DFT results

O3-type sodium chromium disulfide by DFT-r2SCAN → computed dE_g^dir/d ln V -0.62 eV, slope of ln(magnetic moment) vs. ln(volume) 0.30, B 64.5 GPa
C₂₀H₁₂N₂O₈ (space group P1̄) by r2SCAN+rVV10 shifted to the HSE06 gap → n(589 nm) at 27° from the a axis 1.53, index of refraction at 32° to the b-axis for a wavelength of 589 nm 2.12, refractive index at 589 nm at 24° to the c axis 2.49
K₂BiInS₄ (potassium bismuth indium sulfide) (space group P2/m) by r2SCAN+rVV10 → average Bader volume per K atom 20.8 Å3, average Bader volume per Bi atom 21.7 Å3, average Bader volume per In atom 15.9 Å3, average Bader volume per S atom 30.8 Å3
TbCuB₅O₁₀ (space group Ibam) by r2SCAN+U → average Bader volume per Tb atom 13.3 Å3, average Bader volume per Cu atom 9.3 Å3, average Bader volume per B atom 1.5 Å3, average Bader volume per O atom 13.9 Å3
sodium magnesium fluoride (space group Pnma) by DFT-HSE06 → computed Eg^dir 9.41 eV, computed energy gap including spin-orbit interaction 9.41 eV
Mg₆AuGa intermetallic (space group I4/mmm) by DFT-r2SCAN → computed energy gap including spin-orbit interaction 0.00 eV
Ba₂Nb₃WO₁₂ (barium niobium tungsten oxide) (space group R3̄m) by r2SCAN+U → conduction-band effective mass 0.83 m_e
Mg4Ag3Au (space group R-3m) by DFT-r2SCAN → volume-specific absorption cross-section σ_abs/V of a small sphere in H₂O (400–700 nm) 10 μm²/μm³, volume-specific absorption cross-section σ_abs/V of a small sphere in H₂O (700–1350 nm) 2.9 μm²/μm³
BaAl₄ intermetallic (space group I4/mmm) by DFT-r2SCAN → imaginary dielectric function ε2 (interband only) at 3 eV 17, imaginary dielectric function ε2 (interband only) at 5 eV 4.2
MoMnRh₂ intermetallic (space group I4/mmm) by DFT-r2SCAN → spectral reflectance R(λ) at 450 nm 64 %, spectral reflectance R(λ) at 550 nm 62 %, spectral reflectance R(λ) at 633 nm 63 %, spectral reflectance R(λ) at 650 nm 62 %
Nb₄V₂Si₃C₃ (space group C2/c) by DFT-r2SCAN → dNN(V–C) 2.06 Å, dNN(Nb–C) 2.19 Å, dNN(V–Si) 2.54 Å
Mn₂AuGe₂ (manganese gold germanide) (space group Pmma) by DFT-r2SCAN → magnetic moment per atom 0.6 Bohr magnetons per atom
BiMn6O8(PO4) (space group F-43m) by r2SCAN+U → ε1 at 633 nm 5.3, imaginary relative permittivity (2nk) at 633 nm 0.53
CaAgAu₂ intermetallic (space group Pmmn) by DFT-r2SCAN → Ca 3d PDOS at EF (states/eV/Ca atom) 0.33, Ag 4d PDOS at EF (states/eV/Ag atom) 0.029, Au 5d PDOS at EF (states/eV/Au atom) 0.049
La₂Pd₄CuGe₃ (lanthanum palladium copper germanide) (space group P4̄m2) by DFT-r2SCAN → average Bader volume per La atom 21.6 Å3, average Bader volume per Pd atom 20.2 Å3, average Bader volume per Cu atom 14.3 Å3, average Bader volume per Ge atom 17.8 Å3
Co₄Ga₃Ge (cobalt gallium germanide) (space group R3) by DFT-r2SCAN → Co 3d PDOS at EF (states/eV/Co atom) 1.34, Ga 4s PDOS at EF (states/eV/Ga atom) 0.033, Ga 4p PDOS at EF (states/eV/Ga atom) 0.13, Ge 4s PDOS at EF (states/eV/Ge atom) 0.031, Ge 4p PDOS at EF (states/eV/Ge atom) 0.12